crystal	space group	system	method	remark	result
FrNa2Li2CuP2	C2/m	-	PBEsol	doubtful: the cell and its end members may not have kept one structure	energy of mixing from FrNa2Cu3P2 and FrNa2Li3P2 in the R-3m structure -10.51 meV/atom
In3AsSb2	P1, No. 1	gallium replacing indium (Ga_In) (next to 3 As, 2 In and 1 Sb), site fraction 1/18	HSE06	doubtful: it includes the strain energy of another functional's geometry	substitution energy -0.04 eV
(110)-oriented LaYAg2 surface	Fm-3m, No. 225	d_slab = 10.4 Å	LDA	-	work function 3.26 eV
La6PAs5	C2/m, No. 12	-	PBEsol	-	density of states within about 0.4 eV of the Fermi level 0.189 states/eV per atom
La2Ru3RhGe4	P-4m2	neutral La vacancy, 30-atom cell, from the pure elements	r2SCAN+SOC	doubtful: it includes the strain energy of another functional's geometry	defect formation energy 4.74 eV
CaYAgAl	F-43m, No. 216	-	PET-OMat-S (machine-learned potential)	-	volume 24.8 Å³ per atom
La4BiAs2Se	P2/m, No. 10	neutral arsenic-site vacancy (V_As) (site 1 of 2), 32-atom supercell, referenced to the pure elements	r2SCAN	-	defect formation energy 4.47 eV
thortveitite-type Sc2Ge2O7	C2/m, No. 12	iridium replacing germanium (Ir_Ge), site fraction 1/6	HLE17	-	net spin moment of the cell 1.007 μB; largest spin moment on one atom 0.610 μB
Cs4CrTe4	I-42m	(110) surface, 10.6 Å film	PBEsol	-	net moment 0.22 μB per atom
InAl5N3As3	Cm, No. 8	germanium replacing arsenic (Ge_As) (site 2 of 3), site fraction 1/9	PBEsol	-	substitution energy 1.32 eV
La2H2Cl3I	P3m1	Br substituting for Cl (site 2 of 3), 1 in 12	r2SCAN+D4	-	substitution energy 0.38 eV
(010)-oriented TiAl5 surface	C2/m, No. 12	d_slab = 17.1 Å	PBEsol	-	density of states within about 0.2 eV of the Fermi level 0.590 states/eV per atom
Ge2Si5C5	P3m1, No. 156	neutral germanium-site vacancy (V_Ge) (3-fold site), simulation box of 48 atoms	PBEsol	-	density of states within about 0.4 eV of the Fermi level 0.208 states/eV per atom
V4HfTiO10	Amm2, No. 38	sulfur replacing oxygen (S_O) (next to 1 Hf and 2 V), site fraction 1/30	PBEsol	-	density of states within about 0.4 eV of the Fermi level 0.581 states/eV per atom; spin polarisation near the Fermi level 94.33 %; net spin moment of the cell 24 μB; largest spin moment on one atom 1.541 μB
Nb6RuIn	Pm-3, No. 200	neutral ruthenium-site vacancy (V_Ru), 32-atom supercell, referenced to the pure elements	PBEsol	-	defect formation energy 4.44 eV
In3Al2N4As	R3m, No. 160	-	HSE06	-	density of states within about 0.2 eV of the Fermi level 0.050 states/eV per atom